First-principles data

Within DFT (r2SCAN), CaAgTlIn (Pnma) is found to have a volume of 25 Å^3/atom.
Within r²SCAN+U, VHfO₃ (R3̄) is found to have a ΔE_f of -3.1 eV per atom.
Mg₂Li₄GeSi₃Te₄S₈ (P1) was studied in hybrid DFT (HSE06), where its theoretical smallest valence-to-conduction band separation at the same k-point equals 2.43 eV and its bandgap calculated with spin–orbit coupling (SOC) equals 2.12 eV.
Within DFT (r2SCAN), TaHf₄Sc₃N₈ (R3̄m) is found to have a bulk elastic modulus of 261 GPa.
NbSbO₅ (Cc) was studied in DFT (r2SCAN), where its shear modulus equals 30 GPa and its modulus of elasticity equals 80 GPa.
Within DFT (r2SCAN), a (100) slab of WLaN₃ (Pca2₁) is found to have a surface energy γ of 1.5 J/m^2.
Within HSE06, as a correction to r²SCAN+rVV10, a (0001) slab of CaHg₂Cd₂O₅HCl (R3̄m) is found to have an E_vac − E_VBM (HSE06) of 8.67 eV and a depth of the HSE06 conduction band edge below the vacuum level at the most stable surface of 6.11 eV.
Within r²SCAN+U, NaFeCO₆Se (R3) is found to have a ρ of 3.79 g cm⁻³ and an energy relative to competing phases of 58 meV/atom.